First-principles data

LiSrGe2 (No. 62) by G0W0 from r2SCAN → excited-electron lifetime at 2 eV from one-shot GW 6.5 fs, G₀W₀ IMFP for 2 eV electrons 2.8 nm, G₀W₀ IMFP for 5 eV electrons 0.9 nm, τ_h at 2 eV (G₀W₀) 4.1 fs, hole IMFP at 2 eV (G0W0) 1.5 nm
Sr4In3Ge (No. 25) by G0W0 from r2SCAN → excited-electron lifetime at 2 eV from one-shot GW 4.5 fs, G₀W₀ IMFP for 2 eV electrons 1.8 nm, G₀W₀ IMFP for 5 eV electrons 0.5 nm, τ_h at 2 eV (G₀W₀) 2.1 fs, hole IMFP at 2 eV (G0W0) 0.87 nm
Pd2Te3 (No. 166) by G0W0 from r2SCAN → excited-electron lifetime at 2 eV from one-shot GW 4.7 fs, G₀W₀ IMFP for 2 eV electrons 1.7 nm, G₀W₀ IMFP for 5 eV electrons 1.7 nm, τ_h at 2 eV (G₀W₀) 9.5 fs, hole IMFP at 2 eV (G0W0) 3.3 nm
Ga2CrTe4 (No. 164), start: r²SCAN by G0W0 from r2SCAN → excited-electron lifetime at 2 eV from one-shot GW 3.3 fs, G₀W₀ IMFP for 2 eV electrons 1.1 nm, τ_h at 2 eV (G₀W₀) 2.8 fs, hole IMFP at 2 eV (G0W0) 0.6 nm, G₀W₀ IMFP for 5 eV electrons 0.8 nm, ratio of majority-spin to minority-spin electron inelastic mean free paths at 2 eV (G0W0) 2.18
ordered Sr0.5Ca0.5Al2 (No. 216) by G0W0 from r2SCAN → excited-electron lifetime at 2 eV from one-shot GW 9.8 fs, G₀W₀ IMFP for 2 eV electrons 4.9 nm, G₀W₀ IMFP for 5 eV electrons 0.9 nm, τ_h at 2 eV (G₀W₀) 4.4 fs, hole IMFP at 2 eV (G0W0) 2.4 nm
MgAg3Al (P21/c) by G0W0 from r2SCAN → excited-electron lifetime at 2 eV from one-shot GW 16.9 fs, G₀W₀ IMFP for 2 eV electrons 10.2 nm, G₀W₀ IMFP for 5 eV electrons 2.4 nm, τ_h at 2 eV (G₀W₀) 10.7 fs, hole IMFP at 2 eV (G0W0) 9.7 nm
Ni6ZnSb (P-6m2) by G0W0 from r2SCAN → excited-electron lifetime at 2 eV from one-shot GW 5.4 fs, G₀W₀ IMFP for 2 eV electrons 4.3 nm, G₀W₀ IMFP for 5 eV electrons 1.2 nm, τ_h at 2 eV (G₀W₀) 1.7 fs, hole IMFP at 2 eV (G0W0) 0.1 nm
Hf4SbN3 (No. 194) by G0W0 from r2SCAN → excited-electron lifetime at 2 eV from one-shot GW 6.8 fs, G₀W₀ IMFP for 2 eV electrons 3.4 nm, G₀W₀ IMFP for 5 eV electrons 0.6 nm, τ_h at 2 eV (G₀W₀) 6.5 fs, hole IMFP at 2 eV (G0W0) 3.5 nm
AgBi3 (Imm2) by G0W0 from r2SCAN → excited-electron lifetime at 2 eV from one-shot GW 8.8 fs, G₀W₀ IMFP for 2 eV electrons 7.1 nm, G₀W₀ IMFP for 5 eV electrons 2.0 nm, τ_h at 2 eV (G₀W₀) 7.6 fs, hole IMFP at 2 eV (G0W0) 5.4 nm
RuB2 (No. 191) by G0W0 from r2SCAN → excited-electron lifetime at 2 eV from one-shot GW 3.04 fs, G₀W₀ IMFP for 2 eV electrons 1.5 nm, G₀W₀ IMFP for 5 eV electrons 1.4 nm, τ_h at 2 eV (G₀W₀) 2.0 fs, hole IMFP at 2 eV (G0W0) 1.1 nm
Ta5Ge3 (No. 140) by G0W0 from r2SCAN → excited-electron lifetime at 2 eV from one-shot GW 9.5 fs, G₀W₀ IMFP for 2 eV electrons 3.0 nm, G₀W₀ IMFP for 5 eV electrons 0.6 nm, τ_h at 2 eV (G₀W₀) 6.7 fs, hole IMFP at 2 eV (G0W0) 1.14 nm
Zr2AsS (No. 160) by G0W0 from r2SCAN → excited-electron lifetime at 2 eV from one-shot GW 4.4 fs, G₀W₀ IMFP for 2 eV electrons 1.8 nm, G₀W₀ IMFP for 5 eV electrons 0.6 nm, τ_h at 2 eV (G₀W₀) 5.0 fs, hole IMFP at 2 eV (G0W0) 2.1 nm
PdPtTe (P4/nmm) by G0W0 from r2SCAN → excited-electron lifetime at 2 eV from one-shot GW 6.7 fs, G₀W₀ IMFP for 2 eV electrons 4.2 nm, G₀W₀ IMFP for 5 eV electrons 1.3 nm, τ_h at 2 eV (G₀W₀) 3.7 fs, hole IMFP at 2 eV (G0W0) 0.7 nm
Ir4Si5 (No. 11) by G0W0 from r2SCAN → excited-electron lifetime at 2 eV from one-shot GW 15.9 fs, G₀W₀ IMFP for 2 eV electrons 5.9 nm, G₀W₀ IMFP for 5 eV electrons 1.7 nm, τ_h at 2 eV (G₀W₀) 9.9 fs, hole IMFP at 2 eV (G0W0) 1.9 nm
Fe3Co (P4/mmm), start: r²SCAN by G0W0 from r2SCAN → excited-electron lifetime at 2 eV from one-shot GW 8.8 fs, G₀W₀ IMFP for 2 eV electrons 2.6 nm, τ_h at 2 eV (G₀W₀) 7.7 fs, hole IMFP at 2 eV (G0W0) 1.2 nm, G₀W₀ IMFP for 5 eV electrons 1.2 nm, ratio of majority-spin to minority-spin electron inelastic mean free paths at 2 eV (G0W0) 10.3
Ni2Zn3Ge (No. 227) by G0W0 from r2SCAN → excited-electron lifetime at 2 eV from one-shot GW 12.6 fs, G₀W₀ IMFP for 2 eV electrons 9.1 nm, G₀W₀ IMFP for 5 eV electrons 2.5 nm, τ_h at 2 eV (G₀W₀) 7.5 fs, hole IMFP at 2 eV (G0W0) 0.6 nm
Ti3B4 (No. 71) by G0W0 from r2SCAN → excited-electron lifetime at 2 eV from one-shot GW 8.5 fs, G₀W₀ IMFP for 2 eV electrons 3.6 nm, G₀W₀ IMFP for 5 eV electrons 0.5 nm, τ_h at 2 eV (G₀W₀) 7.5 fs, hole IMFP at 2 eV (G0W0) 2.2 nm
Sc2ZnN (No. 63) by G0W0 from r2SCAN → excited-electron lifetime at 2 eV from one-shot GW 3.7 fs, G₀W₀ IMFP for 2 eV electrons 1.0 nm, G₀W₀ IMFP for 5 eV electrons 0.2 nm, τ_h at 2 eV (G₀W₀) 2.4 fs, hole IMFP at 2 eV (G0W0) 1.16 nm
Ag3Al (P63/mmc) by G0W0 from r2SCAN → excited-electron lifetime at 2 eV from one-shot GW 11.7 fs, G₀W₀ IMFP for 2 eV electrons 11.9 nm, G₀W₀ IMFP for 5 eV electrons 3.3 nm, τ_h at 2 eV (G₀W₀) 10.1 fs, hole IMFP at 2 eV (G0W0) 10.0 nm
LaAg8Al4 (No. 139) by G0W0 from r2SCAN → excited-electron lifetime at 2 eV from one-shot GW 14.1 fs, G₀W₀ IMFP for 2 eV electrons 2.3 nm, G₀W₀ IMFP for 5 eV electrons 1.0 nm, τ_h at 2 eV (G₀W₀) 7.0 fs, hole IMFP at 2 eV (G0W0) 4.9 nm
WC-type HfN by G0W0 from r2SCAN → excited-electron lifetime at 2 eV from one-shot GW 5.1 fs, G₀W₀ IMFP for 2 eV electrons 2.1 nm, G₀W₀ IMFP for 5 eV electrons 1.5 nm, τ_h at 2 eV (G₀W₀) 2.6 fs, hole IMFP at 2 eV (G0W0) 1.2 nm
Rh3InPbS2 (R-3m) by G0W0 from r2SCAN → excited-electron lifetime at 2 eV from one-shot GW 7.8 fs, G₀W₀ IMFP for 2 eV electrons 4.9 nm, G₀W₀ IMFP for 5 eV electrons 1.1 nm, τ_h at 2 eV (G₀W₀) 6.1 fs, hole IMFP at 2 eV (G0W0) 1.21 nm
Pd4Au3Ga (No. 123), start: r²SCAN by G0W0 from r2SCAN → excited-electron lifetime at 2 eV from one-shot GW 12.3 fs, G₀W₀ IMFP for 2 eV electrons 14.2 nm, τ_h at 2 eV (G₀W₀) 5.2 fs, hole IMFP at 2 eV (G0W0) 1.1 nm, G₀W₀ IMFP for 5 eV electrons 2.4 nm
ZrCoGe2 (P4/nmm) by G0W0 from r2SCAN → excited-electron lifetime at 2 eV from one-shot GW 8.08 fs, G₀W₀ IMFP for 2 eV electrons 3.4 nm, G₀W₀ IMFP for 5 eV electrons 0.9 nm, τ_h at 2 eV (G₀W₀) 4.5 fs, hole IMFP at 2 eV (G0W0) 0.9 nm
Y3ZrN4 (No. 166) by G0W0 from r2SCAN → excited-electron lifetime at 2 eV from one-shot GW 4.8 fs, G₀W₀ IMFP for 2 eV electrons 3.5 nm, G₀W₀ IMFP for 5 eV electrons 1.1 nm, τ_h at 2 eV (G₀W₀) 30.3 fs, hole IMFP at 2 eV (G0W0) 9.1 nm
ordered ScSe0.5S0.5 (No. 123) by G0W0 from r2SCAN → excited-electron lifetime at 2 eV from one-shot GW 1.97 fs, G₀W₀ IMFP for 2 eV electrons 0.6 nm, G₀W₀ IMFP for 5 eV electrons 0.4 nm, τ_h at 2 eV (G₀W₀) 2.6 fs, hole IMFP at 2 eV (G0W0) 1.3 nm
Cu3Au-type ScPt3 by G0W0 from r2SCAN → excited-electron lifetime at 2 eV from one-shot GW 15.2 fs, G₀W₀ IMFP for 2 eV electrons 2.7 nm, G₀W₀ IMFP for 5 eV electrons 1.2 nm, τ_h at 2 eV (G₀W₀) 6.0 fs, hole IMFP at 2 eV (G0W0) 2.1 nm
TlMo3S3 (No. 176) by G0W0 from r2SCAN → excited-electron lifetime at 2 eV from one-shot GW 28.3 fs, G₀W₀ IMFP for 2 eV electrons 7.0 nm, G₀W₀ IMFP for 5 eV electrons 0.9 nm
Ba2RhAu (No. 38) by G0W0 from r2SCAN → excited-electron lifetime at 2 eV from one-shot GW 4.93 fs, G₀W₀ IMFP for 2 eV electrons 1.6 nm, G₀W₀ IMFP for 5 eV electrons 0.6 nm, τ_h at 2 eV (G₀W₀) 1.7 fs, hole IMFP at 2 eV (G0W0) 0.3 nm
MoRu3 (No. 187) by G0W0 from r2SCAN → excited-electron lifetime at 2 eV from one-shot GW 6.4 fs, G₀W₀ IMFP for 2 eV electrons 3.09 nm, G₀W₀ IMFP for 5 eV electrons 1.6 nm, τ_h at 2 eV (G₀W₀) 5.9 fs, hole IMFP at 2 eV (G0W0) 2.0 nm
Rb5Bi2Sb2 (No. 12) by G0W0 from r2SCAN → excited-electron lifetime at 2 eV from one-shot GW 3.1 fs, G₀W₀ IMFP for 2 eV electrons 0.7 nm, G₀W₀ IMFP for 5 eV electrons 0.6 nm, τ_h at 2 eV (G₀W₀) 1.1 fs, hole IMFP at 2 eV (G0W0) 0.2 nm
NiCu3 (No. 221) by G0W0 from r2SCAN → excited-electron lifetime at 2 eV from one-shot GW 9.0 fs, G₀W₀ IMFP for 2 eV electrons 11.0 nm, G₀W₀ IMFP for 5 eV electrons 2.2 nm, τ_h at 2 eV (G₀W₀) 3.7 fs, hole IMFP at 2 eV (G0W0) 0.61 nm